First-principles data

According to HSE06, TaTiN3 (space group Pnma, #62) has a theoretical least direct gap of 0.70 eV, a theoretical band gap with spin-orbit coupling of 0.54 eV, a density of 9.32 g/cm³ and an energy above competing phases of 210 meV/atom.
According to HSE06, GeAs2Te4 (space group R-3m, #166) has a theoretical least direct gap of 0.72 eV and a theoretical band gap with spin-orbit coupling of 0.31 eV.
According to HSE06, BiNaSe2 (space group R-3m, #166) has a theoretical least direct gap of 1.83 eV and a theoretical band gap with spin-orbit coupling of 1.08 eV.
According to HSE06, VOBr (space group Pmmn, #59) has a theoretical least direct gap of 2.95 eV.
According to HSE06, MgCu2GeTe4 (space group I-42m, #121) has a theoretical least direct gap of 0.92 eV.
According to HSE06, CsZn4(BO3)3 (space group P2/c) has a theoretical least direct gap of 4.87 eV.
According to HSE06, Ba3ZnSb2O9 (space group P63/mmc) has a theoretical least direct gap of 4.09 eV.
At the HSE06 level, ordered Hf0.5Zr0.5O2 (space group P-1, #2) shows a theoretical least direct gap of 5.44 eV.
According to HSE06, SrLi2I4 (space group C2/m, #12) has a theoretical least direct gap of 5.08 eV and a theoretical band gap with spin-orbit coupling of 4.76 eV.
At the HSE06 level, WAl2O6 (space group P-31m, #162) shows a theoretical least direct gap of 4.36 eV, a density of 6.67 g/cm³ and an energy above competing phases of 71 meV/atom.
According to HSE06, AgAsS (space group Pnma) has a theoretical least direct gap of 0.71 eV.
According to HSE06, HgAg2GeSe2S2 (space group Pmn2_1, #31) has a theoretical least direct gap of 1.04 eV, a theoretical band gap with spin-orbit coupling of 1.02 eV, a density of 5.88 g/cm³ and an energy above competing phases of -4 meV/atom.